[r2SCAN+U] cubic Fr2LiMoF6 in Fm-3m, no. 225: V/N = 17 Å³ per atom